First-principles data

1. Fd-3m ZrMo2(100) on I4/mcm AgAuF4(100): r²SCAN+rVV10 d_min (film–substrate) 1.94 Å, interfacial dipole -3.08 eV